| Compound | Functional | Remark | Result |
|---|---|---|---|
| pentamolybdenum trisilicide (110)/aluminum tantalate (010) interface | r2SCAN+rVV10 | this method failed a lab check: work of separation | work of separation 1.60 J/m² |
| AlGaN (18.75% Al)/In0.1875Al0.5Ga0.3125N interface, (0001) orientation, at the in-plane lattice constant of GaN | HSE06 + spin-orbit coupling | this method failed a lab check: barrier for holes | hole barrier from the first layer into the second -0.017 eV |
| gallium nitride/a-Zr0.8Sr0.2O1.8 interface | dielectric-dependent PBE0 | a learned potential made the glass | calculated insulator gap 5.825 eV |
| palladium antimonide/aluminum nitride (000-1) metal-semiconductor junction | DFT (r2SCAN) | - | interface energy 2.06 J/m² |
| I-42m Ag2ZnSnS4(110) on R-3m Ba3Nb2O8(01-12) | r2SCAN+rVV10 | - | work of separation 0.50 J/m²; shortest distance across 2.18 Å; interface dipole 0.78 eV |
| 1L-hafnium nitride bromide/1L-gallium germanium telluride | r2SCAN+rVV10 with HSE06 band edges | - | electron barrier from the lower sheet into the upper -0.355 eV |
| amorphous B0.9Al0.1O1.5 on monolayer MoS2 | r2SCAN with hybrid band edges | a learned potential made the glass; this method failed its lab check | electron barrier 3.479 eV; hole barrier 4.465 eV |
| I4/mcm Zr2Ni(110) on Fd-3m Si(100) | r2SCAN+rVV10 | this method failed a lab check: work of separation | work of separation 4.06 J/m² |
| crystalline Tc3Ag on amorphous Al2O3 with 4.5 O/nm² between them | DFT (r2SCAN) | a learned potential made the glass; this method failed its lab check | effective work function 5.011 eV |
| Fe3Ga on an a-HfO2 substrate | DFT (r2SCAN) | a learned potential made the glass; this method failed a lab check: effective work function on HfO₂ | effective work function 4.099 eV |
| germanium/a-Y2O3 interface | r2SCAN with hybrid band edges | a learned potential made the glass; this method failed its lab check | electron barrier 2.409 eV; hole barrier 2.436 eV |
| P41212 TeO2(100) on Pbcn BiVO4(010) | r2SCAN+rVV10 | - | work of separation 0.35 J/m²; shortest distance across 2.37 Å; interface dipole -0.55 eV |